Simulation summary

1. Ba4Ni [Fdd2, No. 43], H(i)^0 defect, 30-atom cell: hybrid DFT (HSE06) density of states within about 0.4 eV of the Fermi level 0.729 states/eV per atom